## isolated Ru adatom on a pseudomorphic Zn monolayer on Cu(111)
RPBE results
remark: not checked against measurements; the adatom is metastable, as it's lower once it enters or rearranges the surface; functionals disagree on its spin; the added element's arrangement is assumed
lowest-barrier direction's hop activation energy: 0.417 eV

## a single Mo adatom on two layers of pseudomorphic Pt on Ru(0001)
r2SCAN+rVV10 results
remark: not checked against measurements; the adatom is metastable, as it's lower once it enters or rearranges the surface; functionals disagree on its spin; the added element's arrangement is assumed
lowest-barrier direction's hop activation energy: 0.159 eV